Computed values

We ran GGA-PBEsol on a neutral In-on-Al antisite (site 2 of 2) in Sc4InAl2N7 in Cm (42-atom cell, from the pure elements) and found that its ΔE$_f$ is 3.11 eV.
We ran HSE12 on a neutral Sn-on-Ca antisite (next to 2 In, 3 Ir and 8 Sn) in Ca2Ir2InSn3 in Cm (32-atom cell) and found that its DOS within ~0.4 eV of E$_F$ is 0.278 states/eV per atom.
We ran HSEsol on the (100) Hf$_3$NiGe$_2$ surface in Pnma (thickness t = 15.9 Å) and found that its DOS within ~0.2 eV of E$_F$ is 0.402 states/eV per atom.
When Zr2Ni3Ir in R-3m is calculated with mBEEF, the E$_{form}$ is -0.60 eV per atom.
When Sc$_2$Cu$_2$Sn in P4/mbm is calculated with PET-MAD-S 1.6 (machine-learned potential), the isotropic shear modulus μ (Hill approximation) is 36.58 GPa, the Hill-averaged Young's modulus is 95.41 GPa, the second-order elastic constant C$_{11}$ is 145.2 GPa, the second-order elastic constant C$_{12}$ is 40.82 GPa, the second-order elastic constant C$_{13}$ is 72.57 GPa and the second-order elastic constant C$_{33}$ is 83.35 GPa.
When a neutral Rh-on-Mn antisite in NbMnRh6 in P4/mmm (32-atom cell, from the pure elements) is calculated with GGA-PBEsol, the ΔE$_f$ is 0.71 eV.
We ran HSE12 on SrAl$_2$S$_4$ in I422 and found that its volume per atom is 23.5 Å^3/atom.
We ran GGA-PBEsol on the (110) surface of NbPt2 in Immm (9.1 Å film) and found that its DOS within ~0.2 eV of E$_F$ is 0.817 states/eV per atom.